According to hybrid DFT (HSE06), Mn_Si in zinc-blende Si0.5Ge0.5 (an ordered alloy, charge -1, spin 2, about Cs symmetry, nucleus: Mn with 4 Ge at 2.46 to 2.52 Å, part of the defect and with the most spin) (remark: not checked against measurements; may be spin-contaminated) has a CQ(⁵⁵Mn) of 59.9 MHz and an EFG asymmetry parameter η of 0.06.